[GFN1-xTB (tight binding)] GeSi₅ in Imm2, at 6 GPa (remark: without LO-TO splitting): top zone-centre optical mode = 490 cm⁻¹